First-principles data

## wurtzite AlN (P63mc), C on N's site next to a vacancy of N, charge +3, spin 1/2, about Cs symmetry, nucleus: Al with 2 N at 1.80 Å and 1 C at 1.89 Å, 1.89 Å from the atom with the most spin
DFT-HSE06 results
remark: the isotropic part lacks core polarization
isotropic ²⁷Al HFCC: -42.3 MHz
²⁷Al anisotropic hyperfine constant b (A∥ = a + 2b): -1.37 MHz

## sapphire (aluminum oxide), substitutional In on the Al site (InAl), charge +1, spin 1/2, about C1 symmetry, nucleus: Al with 6 O at 1.82 to 2.00 Å, 1.86 Å from the atom with the most spin
r2SCAN on HSE06 geometries results
remark: the isotropic part lacks core polarization
isotropic ²⁷Al HFCC: -20.3 MHz
²⁷Al anisotropic hyperfine constant b (A∥ = a + 2b): 0.51 MHz